Calculations on a Si atom (bonded to 2 N and 2 C) of intact adsorbed SiMe2(NMe2)2 on bare β-Ga2O3 (010) surface (coverage 0.73 × 10¹⁴ cm⁻²) with HSE06 ΔSCF on r2SCAN+rVV10 geometries (remark: its lab check passed, but had no case like this; the surface is metastable, as it has a lower form; at best metastable, as a reacted form is lower) yield a BE(Si 2p3/2) relative to E_vac of the surface prior to adsorption (single-line experimental calibration) of 108.13 eV.
With harmonic transition-state theory on optB88-vdW//rev-vdW-DF2, we obtain for cleavage of hydrogen from surface-bound CHC, with C2 and H both staying adsorbed, on NiAl(100) terminated by aluminum (remark: the same calculation in rev-vdW-DF2 missed its lab check on barriers) a 200 °C forward rate constant, log10(k/s⁻¹) of 1.9, a 300 °C forward rate constant, log10(k/s⁻¹) of 3.9, a 400 °C forward rate constant, log10(k/s⁻¹) of 5.3 and a log10 of the reverse rate coefficient in s⁻¹ per surface site at 300 °C, for unit coverages of the reacting species of 4.1.
With optB86b-vdW on r2SCAN geometries, we obtain for Al-site Zr (Zr_Al) in V2AlC in P6_3/mmc, #194 (remark: not checked against measurements) a solution energy of Zr relative to bulk Zr and bulk Al of 1.01 eV.
Calculations on N_O + H near the interface of amorphous Al2O3 on amorphous InGaZnO4 (a-InGaZnO4 side of interface 1, d = 2.5 Å) with r²SCAN (remark: one site in one model; one charge is only metastable; the glass itself may hold the carrier; the passivant doesn't stay bonded at the defect; includes a wider rearrangement of the stack; an unsure charge correction; its depth differs with its charge; the same calculation in HSE06 missed its lab check) yield a Fermi level above the amorphous InGaZnO4 VBM at which charge states +4 and +3 have equal formation energy of 1.67 eV.
Calculations on a Ga atom (bonded to 4 O; 3.05 Å from the defect) at interstitial H (charge -1; as H on metal; nearest metals Ga at 1.9 Å, In at 1.9 Å, Ga at 3.0 Å, Ga at 3.2 Å and Ga at 3.5 Å) in a-In-Ga-O (cation ratio In:Ga = 1:5) with r²SCAN (remark: not checked against measurements; a learned potential made the glass; usually not the lowest form at this charge; without the cell's charged background, about 0.2 eV higher per unit of positive charge; with the core hole its sign may differ) yield an initial-state ΔBE(Ga 1s) vs. the Ga mean in the defect-free film of 0.31 eV and an initial-state Ga 1s core-level binding energy shift relative to the same atom in the defect-free structure of 0.54 eV.
With TASK, we obtain for the oxygen vacancy near the interface between amorphous Al2O3 and ZnO(11-20) (z = 1.7 Å into a-Al2O3 (z = 0 at interface 1), bonding neighbors: 3 Al) (remark: one site in one model; one charge is only metastable; a nearby site is lower; a lower state of another sort isn't counted; a lower structure may be missing; the same calculation in HSE06 missed its lab check) a thermodynamic charge transition level ε(+2/+1) referenced to the ZnO valence band maximum of 3.22 eV and a thermodynamic charge transition level ε(+2/0) referenced to the ZnO valence band maximum of 2.55 eV.
Calculations on a parallel bilayer of CdI2-type ZnBr2 on PtSe2 in AbC BcA stacking (registry given bottom first, anions in caps, strained to a shared lattice constant a) with r2SCAN+rVV10 (remark: not checked against measurements) yield a valence band edge vs. the vacuum level above the top surface (at 0.10 of the way along Γ→K) of -5.841 eV, a VBM weight on layer 1 from the bottom of 100 %, a VBM weight on layer 2 from the bottom of 0.00 %, a vacuum-aligned CBM (top-side vacuum, 0.44 of the way from Γ to M) of -4.233 eV, a projected weight of the lowest-energy conduction band state on layer 1 from the bottom of 98 % and a projected weight of the lowest-energy conduction band state on layer 2 from the bottom of 2 %.
With harmonic transition-state theory on r2SCAN+rVV10//rev-vdW-DF2, we obtain for SiF2I* → SiF2* + I* on Si/Ti-terminated Ti5Si3(0001) (remark: the same calculation in rev-vdW-DF2 missed its lab check on barriers; run without spin, with rev-vdW-DF2's change with spin added; the program warned about an electronic state; the barrier may be far too high, as the top wasn't joined to the reactant; no saddle, as the path falls straight to the products) a 200 °C forward rate constant, log10(k/s⁻¹) of 5.0, a 300 °C forward rate constant, log10(k/s⁻¹) of 6.3, a 400 °C forward rate constant, log10(k/s⁻¹) of 7.1 and a log10 of the reverse rate coefficient in s⁻¹ per surface site at 300 °C, for unit coverages of the reacting species of -5.1.
With harmonic transition-state theory on optB88-vdW//rev-vdW-DF2, we obtain for the step in which adsorbed W(CH3)6 and adsorbed O react to give adsorbed W(CH2)(CH3)5 and adsorbed OH on W(110) (remark: the same calculation in rev-vdW-DF2 missed its lab check on barriers) a log10 of the site-normalized forward rate constant in s⁻¹ at unit coverages, 200 °C of 0.4, a log10 of the site-normalized forward rate constant in s⁻¹ at unit coverages, 300 °C of 2.4, a log10 of the site-normalized forward rate constant in s⁻¹ at unit coverages, 400 °C of 3.8 and a log10 of the reverse rate coefficient in s⁻¹ per surface site at 300 °C, for unit coverages of the reacting species of -8.4.
With HSE06 ΔSCF on r2SCAN geometries, we obtain for a N–Cu defect pair (N_O–Cu_i) in monoclinic HfO2 (charge 0, on the O site with 4 Hf at 2.14 to 2.25 Å, atom: N with 1 Cu at 1.92 Å and 4 Hf at 2.16 to 2.27 Å, part of the defect) (remark: such values missed their lab check) a ΔEB(N 1s) relative to N_O (q = -1) of 0.86 eV.
Calculations on a two-layer MoSSe stack with atomic planes Se, Mo, S, S, Mo, Se from bottom to top, in the intermediate stacking halfway between AbA BcB and AbA CaC (vertical pressure Pz = 2 GPa, site labels in bottom-up order, uppercase anions) with optB86b-vdW (remark: not checked against measurements; sensitive to the choice of valence shells) yield an energy (enthalpy) difference with respect to the AbA BcB configuration of 29.19 meV per unit cell and a distance from the top atomic plane of the lower layer to the bottom atomic plane of the upper layer of 2.902 Å.
With r²SCAN, we obtain for an O atom (bonded to 1 Ga and 2 Zn; 2.84 Å from the defect) at interstitial H (charge -1; as H on metal; nearest metals Ga at 1.6 Å, Zn at 1.8 Å, Ga at 2.9 Å, Ga at 3.2 Å and In at 3.4 Å) in amorphous indium gallium zinc oxide with an atomic ratio of In:Ga:Zn = 3:2:1 (remark: such values missed their lab check; a learned potential made the glass; usually not the lowest form at this charge) a ¹⁷O quadrupolar coupling constant C_Q of 4.98 MHz and an asymmetry parameter of the nuclear quadrupole interaction of 0.73.
With harmonic transition-state theory on r2SCAN+rVV10//rev-vdW-DF2, we obtain for the cleavage of adsorbed diethylaluminum cyclopentadienyl into Al(C2H5)(Cp)* and C2H5* on the Al/Ir-terminated (110) surface of IrAl (remark: the same calculation in rev-vdW-DF2 missed its lab check on barriers; an adsorbate's ring lies on the surface, and has nearly left its metal) a 200 °C forward rate constant, log10(k/s⁻¹) of 9.3, a 300 °C forward rate constant, log10(k/s⁻¹) of 10.1, a 400 °C forward rate constant, log10(k/s⁻¹) of 10.6 and a log10 of the reverse rate coefficient in s⁻¹ per surface site at 300 °C, for unit coverages of the reacting species of 6.4.
With HSE, we obtain for a Zr atom (bonded to 6 O at 2.09 to 2.29 Å; 2.1 Å from the defect's centre; 4.1 Å into the orthorhombic Hf0.5Zr0.5O2 from the interface) at an O vacancy (charge 0; 3.0 Å into the orthorhombic Hf0.5Zr0.5O2 from the interface) in a stack of orthorhombic Hf0.5Zr0.5O2(100) film on an amorphous SiO2 substrate (remark: one small model of the interface; the alloy is an ordered stand-in) a ground-state Zr partial charge from intrinsic atomic orbitals of 1.40 e.
Calculations on the reaction SiHCl3* → SiHCl2* + Cl* on Si-terminated CoSi2(111) precovered with 5.4 Co per nm² (1.12 nm² cell) with r2SCAN+rVV10//rev-vdW-DF2 (remark: the same calculation in rev-vdW-DF2 missed its lab check on clean surfaces' barriers; may include the slab's own magnetism; the program warned about an electronic state; DFT didn't follow the whole path; it binds differently on the clean surface) yield a change in transition-state energy from the clean surface, with both energies relative to the gas of -1.22 eV.
Calculations on C on O's site next to C on O's site in HfZrO4 in Pc (polar orthorhombic phase, Hf and Zr in alternate (001) planes, charge -1, spin 1/2, on the O site with 2 Hf and 2 Zr at a mean 2.19 Å and the O site with 2 Hf and 2 Zr at a mean 2.19 Å, about C1 symmetry, nucleus: C with 1 C at 1.46 Å, 2 Zr at 2.19 to 2.21 Å and 2 Hf at 2.33 to 2.56 Å, part of the defect and with the most spin) with PBEsol on HSE06 geometries (remark: this charge is never the stable one) yield a ¹³C Fermi contact term a of 21.2 MHz, an anisotropic ¹³C HFC A_aniso (A∥ = A_iso + 2A_aniso) of 31.4 MHz and a Voronoi atomic spin population ρ of 0.355 electrons.